Simulation summary

MnZnTe2 in R3m by PBE (remark: not the ground state; doubtful: it includes the strain energy of another functional's geometry) → formation energy -0.2 eV/atom
Cu2Se3S in Pm by PBE → density of states within about 0.4 eV of the Fermi level 0.480 states/eV per atom, energy of mixing from CuS2 and CuSe2 in the Pnnm structure 13.32 meV/atom
PtPd3Ni2Si3 in Amm2 by MACE-MPA-0 (machine-learned potential) → volume 13 Å³/atom
Sc2InGaN4 in I4/mmm by MACE-MPA-0 (machine-learned potential) → formation energy -0.9 eV/atom
(110)-oriented Sc2PtZn surface in Fm-3m, 9.3-Å-thick slab by PBE → density of states within about 0.2 eV of the Fermi level 0.765 states/eV per atom
Sc4IrCuAl2 in R-3m, under +0.5% of biaxial strain in the (0001) plane ({111} on the underlying cubic axes) by PBE → lattice constant a 4.713 Å, lattice constant c 22.92 Å
IrPtO4 in Pmmm by r2SCAN → density of states within about 0.4 eV of the Fermi level 0.461 states/eV per atom
TiSi2, (001) film, about 9 Å thick, with Ta for the outermost Ti by PW91 → density of states within about 0.2 eV of the Fermi level 0.711 states/eV per atom
WIrO4 in Cmmm by PBEsol → volume 11 Å³/atom
rutile-type NiF2, substitutional O on the F site, doped at 1 in 16, biaxially strained by -0.8% in the (001) plane by PBE0 → calculated gap between filled and empty levels 3.296 eV, net spin moment of the cell 1 μB, largest spin moment on one atom 1.800 μB
CdCl2 in R-3m, sheet, 2 layers by HSE06@PBE → electron affinity 3.8 eV
(010)-oriented HfWO4 surface in Cmmm, 13.9-Å-thick slab by r2SCAN → density of states within about 0.2 eV of the Fermi level 0.589 states/eV per atom
Sc2S3 in C2/m, (010) surface, 21.9 Å film by PBEsol → electron affinity 4.4 eV
TaMn2 Laves phase, substitutional Mg on the Mn site (site 1 of 2), 1 out of 24 by PBEsol → density of states within about 0.4 eV of the Fermi level 1.309 states/eV per atom, spin polarisation near the Fermi level 2.16 %, net spin moment of the cell 6.928 μB, largest spin moment on one atom 0.637 μB
epsilon-Fe3N, substitutional C on the N site, 1 out of 6 by PBEsol → density of states within about 0.4 eV of the Fermi level 0.911 states/eV per atom, spin polarisation near the Fermi level -33.50 %, net spin moment of the cell 34.45 μB, largest spin moment on one atom 1.962 μB
CdTe in I-4m2, neutral Te vacancy, under +0.75% of biaxial strain in the (001) plane, 32-atom cell by HSE06@PBE → calculated widest gap near the Fermi level 1.817 eV, calculated gap between filled and empty levels 1.817 eV; vs lab value: undoped CdTe (F-43m): band gap = 1.44 eV (298 K)
BiSbSe3, 2D slab by HSE06 → electron affinity 4.9 eV
(110)-oriented CrTaO4 surface in I4_1md, 4.7-Å-thick slab by MACE-MPA-0 (machine-learned potential) → surface energy 1.2 J/m2
ZnGeCSe in R3m by PET-OMAD-S (machine-learned potential) → bulk modulus 102 GPa
(110)-oriented TaCo2Ag surface in Fm-3m, 4.3-Å-thick slab by PBE → surface energy 1.8 J/m2
Al3Ga5Te2Se2S4, 2D slab by r2SCAN (remark: doubtful) → electron affinity 3.6 eV
SnSi5C6 in C2 by r2SCAN → lattice constant a 9.972 Å, lattice constant b 4.471 Å, lattice constant c 6.316 Å
chalcopyrite MgSiN2 in I-42d, (110) surface, 11.4 Å film by PBEsol → ionization energy 5.4 eV
CdAlGaS4 in P2, substitutional Bi on the Cd site (site 2 of 2), 1 out of 4 by WC → calculated widest gap near the Fermi level 1.163 eV, calculated gap between filled and empty levels 0.000 eV
CaMgO4 in P21/c, (001) surface, 5.2 Å film by PBEsol → electron affinity 1.5 eV
In2Ga2As3Sb in Pmm2 by LDA → formation energy -0.2 eV/atom
(11-20)-oriented Ni2Ge surface in P6_3/mmc, 6.0-Å-thick slab by PBE (remark: doubtful: it includes the strain energy of another functional's geometry) → surface energy 1.2 J/m2
VBGe2 in P3m1, (11-20) surface, 5.4 Å film by PBEsol → work function 4.4 eV
(0001)-oriented Sc3Cd surface in P6_3/mmc, 13.0-Å-thick slab by PBE → work function 3.7 eV
Si4SSe7 in C2 by PBE → calculated band gap 2.4 eV
MgNSe3 in R-3 by rev-vdW-DF2 → density of states within about 0.2 eV of the Fermi level 0.166 states/eV per atom
HgMg3S3Se in P3m1 by HSE03 → calculated smallest direct gap 1.967 eV